First-principles data

According to r2SCAN, GaAl3N4 in R3m has an elastic shear modulus of 126 GPa and a tensile modulus of 315 GPa. According to r2SCAN, C3Cr4N in P-6m2 has an elastic shear modulus of 285 GPa and a tensile modulus of 681 GPa. According to r2SCAN, V6FeSi in Pm-3 has an elastic shear modulus of 102 GPa and a tensile modulus of 261 GPa. At the r2SCAN+rVV10 level, As2MoTe2 in P3m1 shows an elastic shear modulus of 21 GPa and a tensile modulus of 51 GPa. At the r2SCAN+U level, Ba3Cu26O16 in R32 shows an elastic shear modulus of 6 GPa and a tensile modulus of 16 GPa. At the r2SCAN level, NiZn2 in Cmcm shows an elastic shear modulus of 55 GPa and a tensile modulus of 146 GPa. According to r2SCAN+rVV10, CdP in Pbca has an elastic shear modulus of 33 GPa and a tensile modulus of 86 GPa. At the r2SCAN+rVV10 level, BeGa2S4 in I-4 shows an elastic shear modulus of 41 GPa and a tensile modulus of 100 GPa. According to r2SCAN, Pt2ThSe4 in I41/a has an elastic shear modulus of 19 GPa and a tensile modulus of 54 GPa. According to r2SCAN, GdSbSiO6 in P312 has an elastic shear modulus of 86 GPa and a tensile modulus of 222 GPa. At the r2SCAN level, In3O15W5 in P4/mbm shows an elastic shear modulus of 107 GPa and a tensile modulus of 274 GPa. At the r2SCAN level, LiZnAlS3 in Cc shows an elastic shear modulus of 27 GPa and a tensile modulus of 70 GPa.